Calculated properties

orthorhombic La4NbZrO10 (Amm2, no. 38) by MACE-MPA-0 (machine-learned potential) -> formation energy per atom -3.4 eV/atom
trigonal ordered BaI1.5Br0.5 (P-3m1, no. 164) by HSE06 -> a-axis length 5.905 Å, c-axis lattice parameter 8.098 Å, ρ_calc 4.993 g cm⁻³, mean nearest-neighbour distance 3.587 Å
rhombohedral Pb4P5N3 (R3, no. 146) by OFR2 -> formation energy per atom 0.2 eV/atom
monoclinic Ag4Ge2S4TeSe (Cm, no. 8), (001)-plane biaxial strain: +2%, cell clamped out of plane by HSE06 -> calculated bandgap energy 1.4 eV
zinc-blende CdSe, ε_biax = +2.4% in the (110) plane by HSE06 -> calculated bandgap energy 1.3 eV; vs observed: unstrained CdSe (zincblende, F-43m): band gap = 1.7 eV (300 K)
B3Al4As6Sb (Imm2) by HSE06 -> calculated lowest direct band-gap energy E_dir 0.625 eV
YPd2Al3 (P6/mmm) by r²SCAN+D3(BJ) -> calculated bandgap energy 0.0 eV
rhombohedral Nb2CSe2 (R-3m, no. 166), ε_biax = +1% in the (0001) plane by rev-vdW-DF2 -> cell volume per atom 18 Å^3/atom
ordered GeSe0.5Te0.5, nanosheet, isotropic in-plane strain of -0.75% by vdW-DF-cx (remark: doubtful) -> electron affinity 3.6 eV
monoclinic InSbTe2 (C2/m, no. 12) by r2SCAN -> formation energy per atom -0.2 eV/atom
Cd3HfRh8 (P3m1), on the lattice of Mg3HfRh8 by HSE06 -> average DOS within approximately ±0.4 eV of the Fermi level 0.437 states/eV per atom
tetragonal PtPdAgGa (P4mm, no. 99) by optB86b-vdW -> formation energy per atom -0.4 eV/atom
hematophanite-type Pb4Fe3O8Br, under an applied pressure of 3 GPa by AM05 -> calculated bandgap energy 0.0 eV
tetragonal LaIr2Sn2 (I4/mmm, no. 139) by PBEsol -> formation energy per atom -0.5 eV/atom
trigonal NiPt4Ag3 (P3m1, no. 156) by MACE-MPA-0 (machine-learned potential) -> formation energy per atom 0.1 eV/atom
Sn3S4Se2, nanosheet, isotropic in-plane strain of +3% by r2SCAN -> mean nearest-neighbour distance 2.627 Å, thickness d from the bottommost to the topmost atom 3.159 Å, min. Sn–1NN distance 2.584 Å, first-shell Sn bond distance (max.) 2.738 Å